Calculated properties

[r2SCAN+rVV10] gaseous tantalum pentaiodide (TaI5), Ta atom (bonded to 5 I), isolated-molecule calculation: smallest bonded Ta–I distance = 2.65 angstrom, maximum bond distance r_max(Ta–I) = 2.71 angstrom